gaseous ZrI2 / ωB97M-V//PBE0-D3(BJ) (remark: a ground state's spin is unsure) / energy of the broken-symmetry singlet relative to the triplet 8.4 kJ/mol